Calculations on a (0 0 1)-oriented surface of Ir5Rh4 (Immm) (11.4 Å slab) with hybrid DFT (HSE06) yield a calculated band gap of 0.0 eV.